Q: What does r²SCAN give for Sr2Cu4SnAs3 (P-4m2, tetragonal)?
A: The average imaginary part of the interband relative permittivity (800–2500 nm) is 26.

Task: estimate the r²SCAN result for Li2Ag2Au2InAl (P-4m2, tetragonal).
Answer: average imaginary part of the interband relative permittivity (800–2500 nm) 28

Q: What does r²SCAN give for SrCuAu11 (C2/m, monoclinic)?
A: The average imaginary part of the interband relative permittivity (800–2500 nm) is 42.

Task: estimate the r²SCAN result for HfCuSi (Pnma, orthorhombic).
Answer: average imaginary part of the interband relative permittivity (800–2500 nm) 27

Task: estimate the r²SCAN result for Cu3Ag4 (I4mm, tetragonal).
Answer: average imaginary part of the interband relative permittivity (800–2500 nm) 8.0

Q: What does r²SCAN give for Sc3SnSe2 (Immm)?
A: The average imaginary part of the interband relative permittivity (800–2500 nm) is 10.

Task: estimate the r²SCAN result for Y2Ag2Sn (P4/mbm, tetragonal).
Answer: average imaginary part of the interband relative permittivity (800–2500 nm) 32

Task: estimate the r²SCAN result for Ti3Rh4Ga (Pmma, orthorhombic).
Answer: average imaginary part of the interband relative permittivity (800–2500 nm) 37